First-principles data

## O_As defect near the interface between Al2O3 and As-terminated In0.5Ga0.5As(001), interface 1 (Al2O3 on the upper As-terminated In0.5Ga0.5As(001) face), 4.4 Å into the In0.5Ga0.5As
HSE results
remark: one site in one model; includes a wider rearrangement of the stack; this method missed its lab check
transition level above valence band of In0.5Ga0.5As (+1/-1): 0.45 eV